First-principles data

hexagonal LaNbN2 in P63/mmc, neutral N vacancy, N-rich by DFT-r2SCAN → E_form 3.5 eV
LuZn3N3 in P63/mmc, neutral Zn vacancy, Zn-rich by DFT-r2SCAN → E_form 1.8 eV
SrAu2In2 in P4/nmm, neutral Au vacancy, Au-rich by DFT-r2SCAN → E_form 0.8 eV
orthorhombic Cu2CdSnTe2S2 in Fmm2, neutral S vacancy, S-rich by r2SCAN+rVV10 → E_form 2.0 eV
orthorhombic ordered Ga0.5Al0.5N in Pna21, neutral Al vacancy, Al-rich by DFT-r2SCAN → E_form 9.5 eV
monoclinic Ga4SnO8 in C2/m, neutral O vacancy, O-rich by DFT-HSE06 → E_form 4.3 eV
tetragonal Hg2GeSe4 in I-4, neutral Se vacancy, Se-rich by r2SCAN+rVV10 → E_form 1.6 eV
tetragonal ZnIn2SnAs4 in I-42m, neutral Zn vacancy, Zn-rich by r2SCAN+rVV10 → E_form 2.4 eV